DFT results

At the r2SCAN on r2SCAN+rVV10 geometries level, a surface Ir atom (bonded to 9 Ir, and to C of the adsorbate; 1.3 Å below the adsorbate-free surface's top heavy atom; one of 3 alike) beside reacted hexafluorobutadiene (split into F (on Ir) and C4F5 (on Ir and O)) on Ir(111) surface with a 1/4 ML (2×2) oxygen overlayer in fcc hollow sites (θ = 0.98 nm⁻²) (remark: other products may be lower) shows a Bader charge of Ir (ground state) of 0.10 e, a Bader charge of Ir (with the core hole, counting its charge) of -0.09 e and a range of the initial-state Ir 4f7/2 shifts over the like atoms (highest less lowest) of 0.35 eV.